According to r2SCAN, AuAgHg2 (Pmm2) ((001)-plane biaxial strain: -2.25%) (remark: doubtful: it includes the strain energy of another functional's geometry) has an energy relative to the unstrained cell of 9.873 meV/atom.